Computed values

At the DFT-r2SCAN level, the Nb3Te (100) surface (Pm-3n) (terminated by half a layer of Nb, with Nb2Te beneath) shows a surface energy of 1.9 J/m2.
According to DD-RSH-CAM, Tm on Te's site in Zn2MoO4(TeO3) (P21) (remark: 4f levels left out) has a transition level above valence band (+3/+2) of 1.63 eV, a transition level below conduction band (+3/+2) of 4.54 eV, a transition level above valence band (+2/+1) of 2.46 eV, a transition level below conduction band (+2/+1) of 3.70 eV, a transition level above valence band (+1/-1) of 3.07 eV and a transition level below conduction band (+1/-1) of 3.09 eV.
According to r2SCAN with HSE06 band edges, an O vacancy in Hf3GeO8 (P-43m) (Wyckoff 4e, fractional coordinates (0.7, 0.7, 0.7), defect formation energy minimized over allowed chemical potentials) (remark: further charges may be stable) has a formation energy with Fermi level at valence band top (charge +2) of -3.94 eV, a formation energy with Fermi level at valence band top (charge +1) of -0.81 eV and a formation energy with Fermi level at valence band top (charge 0) of 1.67 eV.
At the r2SCAN with HSE06 band edges level, a Sc vacancy in ScVO4 (Cmcm) (remark: further charges may be stable) shows a transition level above valence band (-2/-3) of 1.66 eV and a transition level below conduction band (-2/-3) of 2.97 eV.
According to r2SCAN with HSE06 band edges, a S vacancy in Ca(SCN)2 (C2/c) (atomic chemical potentials pinned by the products of host decomposition) (remark: further charges may be stable) has a formation energy with Fermi level in mid gap of 1.49 eV.
According to DFT-r2SCAN, the RuSi4P4 (101) surface (P1) (terminated by half a layer of P, with Si beneath) has a work function of 4.5 eV.
According to r2SCAN+rVV10 with HSE06 band edges, stibnite-type Bi2S3 has a p type limit above valence band of 0.58 eV and a n type limit below conduction band of 0.11 eV.
According to r2SCAN with HSE06 band edges, a Ta antisite on the Li site in M-LiTa3O8 (remark: further charges may be stable) has a transition level above valence band (+4/+3) of 4.00 eV, a transition level below conduction band (+4/+3) of 0.94 eV, a transition level above valence band (+3/+2) of 4.05 eV and a transition level below conduction band (+3/+2) of 0.89 eV.